DFT results

r2SCAN meta-GGA predicts that gadolinium aluminum garnet (Al5Gd3O12) has a spacing between the uppermost valence band and the next one of like spin of 0.00 eV.

r2SCAN meta-GGA predicts that BaCuF5 (barium copper fluoride) in C2/m has a spacing between the uppermost valence band and the next one of like spin of 0.41 eV.

r2SCAN+U gives Ra2FeHP4O14 in P1 a spacing between the uppermost valence band and the next one of like spin of 0.03 eV.

r2SCAN+rVV10 predicts that C18H28CuF2N4O6 in P-1 has a spacing between the uppermost valence band and the next one of like spin of 0.99 eV and an energy offset to the valence-band maximum of the other spin channel of 0.44 eV.

r2SCAN+U predicts that NaNi2NpO6 (sodium nickel neptunium oxide) in R3 has a spacing between the uppermost valence band and the next one of like spin of 0.09 eV.

r2SCAN+rVV10 predicts that Rb2GdErS4 (rubidium gadolinium erbium sulfide) in P-3m1 has a spacing between the uppermost valence band and the next one of like spin of 0.00 eV.

r2SCAN meta-GGA gives Rb4IrO4 (rubidium iridium oxide) in C2/m a spacing between the uppermost valence band and the next one of like spin of 0.51 eV.

r2SCAN+rVV10 gives CsPuCl6 (cesium plutonium chloride) in C2/m a spacing between the uppermost valence band and the next one of like spin of 0.01 eV.